First-principles data

compound  case  functional  shortest bond from adsorbate C to surface Ir [Å]
atomic C adsorbed on Ir(111) precovered with 3.9 N per nm²  1.03 nm² cell  rev-vdW-DF2  1.94